First-principles data

| Crystal | Space group | Case | Theory | Result |
|---|---|---|---|---|
| Sr6SSe3Te2 | C2/m | lattice fixed to that of Ba6SSe3Te2 | hybrid DFT (HSE06) | mean distance to the nearest neighbour 3.226 Å; mean distance from the Sr site to its 6 nearest neighbours 3.370 Å |
| EuAuBi | P6_3/mmc | - | DFT (r2SCAN) | largest spin moment on one atom 6.560 μB |